First-principles data

crystal; symmetry; theory; calculated band gap [eV]
B2PAs; Cm; GW (G0W0@r2SCAN); 1.74